With MS-PBEl, we obtain for a neutral Mn vacancy in Mg2CrMn3S8 (R-3m) (28-atom cell) a density of states within about 0.4 eV of the Fermi energy of 0.329 states/eV per atom, a spin polarisation of the electronic states near the Fermi level of 10.12 %, a net spin magnetic moment per cell of 20.83 μ_B and a largest atomic spin magnetic moment of 3.199 μ_B.

With PBEsol, we obtain for the C_Al defect in Al6Ge5 (R-3c, #167) (8.33% C-doped) a theoretical energy gap between occupied and unoccupied states of 0.000 eV.

With HSE06+D3, we obtain for a sheet of Bi2Te3 (Pnma) (1 layer) a cleavage energy Ecl of 0.2 J/m2.

Calculations on the (010) face of double perovskite Ca2CoTeO6 (11.2 Å slab) with r²SCAN+rVV10 yield a largest atomic spin magnetic moment of 2.867 μ_B.

Calculations on Zr2Sc16As6P9S3 (P1, #1) (pair in the far arrangement) with r²SCAN+SOC (remark: doubtful: it includes the strain energy of another functional's geometry) yield an E_int of the pair (< 0 for attraction) of -0.112 eV.

Calculations on the V_Ga⁰ defect (site 1 of 2) in Ga4Al3Sb7 (R3, #146) (28 atoms/cell) with r2SCAN yield an average outward displacement of the defect's nearest neighbors of -0.249 Å and a maximum host-atom displacement Δr_max of 0.269 Å.

With HSE06, we obtain for the (11-20) face of ScHf2N3 (P-3m1, #164) (9.5 Å slab) a workfunction of 3.1 eV.

With OFR2, we obtain for the Ca_Mg⁰ defect (site 3 of 3) in CaMg5Sc4 (P4/mmm, #123) (40-atom host supercell, chemical potentials taken from the elemental phases) (remark: doubtful: it includes the strain energy of another functional's geometry) a formation energy E_f of 1.0 eV.